Simulation summary

formula; symmetry; system; measured; method; surface energy [J/m2]
TaNiAs₂; Pnma, no. 62; (101) face, no spin; -; DFT (r2SCAN); 0.7
Ta3CAs; Cmcm; (130) surface; -; DFT (r2SCAN); 1.4
Ho₂Zr₂O₇; Fd-3m, no. 227; (110) face; -; DFT (r2SCAN); 1.3
CdSn3P8; R-3; (0001) surface; -; DFT (PBEsol); 0.5
AgSn3P4; Pm-3m; (100) surface; -; DFT (PBEsol); 0.5
TiAu₂Cd; Fm-3m, no. 225; (111) face; -; DFT (PBEsol); 1.3
ThRu₃C; Pm-3m, no. 221; (100) face; -; DFT (r2SCAN); 2.2
rock-salt lanthanum monobismuthide; -; (100) face; -; r2SCAN+rVV10; 0.6
Nb₁₂AlSiSb₂; Fm-3, no. 202; (321) face; -; DFT (PBEsol); 2.3
lead polonide; Fm-3m, no. 225; (311) face; -; r2SCAN+rVV10; 0.4
rock-salt potassium iodide; -; (110) face; KI (Fm-3m): surface energy 0.139 J/m² ((001) face, extrapolated to 0 K, cleavage or contact angle); r2SCAN+rVV10; 0.2
Nb6SnSb; Pm-3; (221) surface; -; DFT (r2SCAN); 2.1